DFT results

## tetragonal Au$_3$SnSb$_2$ (#139)
r2SCAN results
volume: 23.3 Å³/atom

## monoclinic Mn$_3$NpO$_6$F$_2$ (#12)
r2SCAN+U results
volume: 12.3 Å³/atom

## trigonal SrYAu$_2$Ge$_2$ (#164)
r2SCAN results
volume: 23.3 Å³/atom

## orthorhombic Na$_3$TaSe$_2$S$_2$ (#42)
r2SCAN+rVV10 results
volume: 24.0 Å³/atom

## trigonal ThCuSnH (#164)
r2SCAN results
volume: 18.1 Å³/atom

## monoclinic C$_3$H$_{10}$Br$_3$HgN (#14)
r2SCAN+rVV10 results
volume: 13.7 Å³/atom

## rhombohedral ScHf (#166)
r2SCAN results
volume: 23.5 Å³/atom

## triclinic C$_9$H$_{10}$N$_4$O$_2$ (#2)
r2SCAN+rVV10 results
volume: 9.2 Å³/atom

## monoclinic BiUS$_4$ (#10)
r2SCAN+rVV10 results
volume: 26.9 Å³/atom

## Rb2AgSc3F12 (R-3m)
r2SCAN results
volume: 17.2 Å³/atom

## monoclinic Y$_3$Zn$_3$Al (#12)
r2SCAN results
volume: 22.3 Å³/atom

## TiMn2Ga4 (I4/mmm)
r2SCAN results
volume: 14.7 Å³/atom

## orthorhombic Cs$_2$PbFeCl$_6$ (#71)
r2SCAN+U+rVV10 results
volume: 29.8 Å³/atom

## Cs3AcSc2Te6 (C2/m)
r2SCAN+rVV10 results
volume: 38.9 Å³/atom

## triclinic K$_3$Nd(C$_2$O$_4$)$_3$·3H$_2$O (#2)
r2SCAN+rVV10 results
volume: 11.9 Å³/atom

## rhombohedral Y$_8$Bi$_3$Te$_4$Se (#166)
r2SCAN+rVV10 results
volume: 29.1 Å³/atom